Sc₃Pd₂NiSn₃ (P31m), Sb-on-Sn substitution, 1 out of 9 by r²SCAN => lattice constant a 7.351 Å, lattice constant c 3.611 Å, mean distance from the doped site to its 4 nearest neighbours 2.674 Å, change in volume per atom 0.383 %
La₂Ta₂O₅Se₂ (I4/mmm), neutral vacant Ta site, vs. pure elements, 33 atoms/cell by r²SCAN => formation energy -0.67 eV
TiPdGe (P31m), Ru-on-Ti substitution, 1 out of 9 by r²SCAN => substitution energy 1.92 eV
Ba₄Sr₂O₅N (C2/c), pair in the far arrangement by PET-OMat-S (machine-learned potential) => interaction energy of the pair (negative for attraction) -0.041 eV
wurtz-kesterite Li₂ZnSnSe₄, Ag-on-Li substitution (site 1 of 2), 1 out of 8 by HSE => lattice constant a 6.766 Å, lattice constant b 7.092 Å, lattice constant c 10.79 Å, mean distance from the doped site to its 4 nearest neighbours 2.666 Å, change in volume per atom 0.898 %
Ni₄AuGa₃ (P4/mmm), neutral Au on the Ga site (site 1 of 3), vs. pure elements, 32 atoms/cell by MS-PBEl (remark: doubtful: it includes the strain energy of another functional's geometry) => formation energy 0.76 eV
CrIrNi, film, in (010) orientation,, thickness: approx. 8 Å, indexing: ordered cell by r²SCAN => work function 5.24 eV
K2HSBr (P21/m), (010) surface, 12.0 Å film by r2SCAN+D4 => surface energy 0.28 J/m2
LiCaSb (Pnma), neutral Sb self-interstitial, 24 atoms/cell by HSE => computed widest gap near the Fermi level 0.309 eV, computed gap between filled and empty levels 0.000 eV
Co₂ZrSi₂ (I4/mmm), In-on-Si substitution, 1 out of 10 by r²SCAN => substitution energy 3.05 eV
KBrF4 (I4/mcm) by r2SCAN+rVV10 => computed widest gap near the Fermi level 3.924 eV, computed gap between filled and empty levels 3.924 eV
(100) Zr₂PdSe₆ surface (C2/m), 9.9 Å slab by GGA-PBEsol => computed smallest direct gap 0.229 eV
FeCo₁₄Ge (P4/mmm), neutral O interstitial, vs. pure elements, 32 atoms/cell by GGA-PBEsol => formation energy 0.38 eV
CuSnBiSe₃ (P2₁/m), neutral Cu on the Sn site, vs. pure elements, 24 atoms/cell by r2SCAN+rVV10 => formation energy 1.24 eV
(010) Ca₃Mg₂In₃ surface (Immm), 4.9 Å slab by GGA-PBEsol (remark: doubtful) => density of states within about 0.2 eV of the Fermi level 0.480 states/eV per atom
Fe₃Al₂Si₃ (P-1), Sn-on-Si substitution (6-fold site), 1 out of 12 by AM05 => computed gap between filled and empty levels 0.153 eV
BaMg5Ga2 (Immm), (010) surface, 12.2 Å film by HSE12 (remark: doubtful) => density of states within about 0.2 eV of the Fermi level 0.360 states/eV per atom
(100) CaHOF surface (Pmn2₁), 7.0 Å slab by HLE16 => electron affinity 1.55 eV
SiAsS (P-1), isolated sheet, 4-layer slab by rev-vdW-DF2 => ionization energy 5.49 eV
MgPdGa (P-6m2) by r²SCAN (remark: doubtful) => density of states within about 0.4 eV of the Fermi level 0.307 states/eV per atom
YBiO₂Se (Cmcm) by HSE => energy of mixing from Bi2O2Se and Y2O2Se in the I4/mmm structure 7.347 meV/atom
VW₂B₂ (P4/mbm), C-on-B substitution, 1 out of 12 by HISS => density of states within about 0.4 eV of the Fermi level 0.296 states/eV per atom
V₈W (I4/mmm) by MACE-MPA-0 (machine-learned potential) => volume 13.7 Å³/atom
Sn₃Ge₈Si (Cm), As-on-Ge substitution (site 8 of 8), 1 out of 24 by TM (remark: doubtful: it includes the strain energy of another functional's geometry) => substitution energy 0.30 eV
ordered Hf₀.₆Zr₀.₄Se₂, vanadium-on-Zr substitution in a sheet, 1 out of 4 by GGA-PBEsol (remark: doubtful: the moment doesn't fit the electron count, so bands are partly filled on this k-mesh) => net spin moment of the cell 1.669 μB, largest spin moment on one atom 1.400 μB
SrNi₄Cu₈ (I4/mmm), Co-on-Cu substitution (9-fold site), doped with 12.5% cobalt by PBEsol+DMFT => largest lasting moment of a d shell in the paramagnet 1.375 μB, largest instantaneous moment of a d shell 1.733 μB
PdSeO₃, neutral vacant Se site in a sheet, vs. pure elements, 40 atoms/cell by MACE-MPA-0 (machine-learned potential) (remark: doubtful: it relaxed to a cell whose proportions differ from the given one's by over 8%) => formation energy 3.25 eV
Al8PAs6Sb (Pmm2), Te substituting for Sb, 1 in 4 by AM05 (remark: doubtful: it includes the strain energy of another functional's geometry) => substitution energy 0.07 eV
(11-20) CaLaNi₄Ge₂ surface (P-6m2), 6.1 Å slab by HSEsol (remark: doubtful) => density of states within about 0.2 eV of the Fermi level 0.448 states/eV per atom
(101) Ti₃InAl₂ surface (P4/mmm), 8.4 Å slab by r²SCAN => surface energy 1.84 J/m2
(110) B2 VRu surface, 16.8 Å slab by SOGGA => work function 4.65 eV
CrPt₇ (Fm-3m), Mn-on-Cr substitution, 1 out of 4 by GGA-PBEsol => density of states within about 0.4 eV of the Fermi level 1.265 states/eV per atom, spin polarisation near the Fermi level 21.49 %, net spin moment of the cell 15.73 μB, largest spin moment on one atom 3.930 μB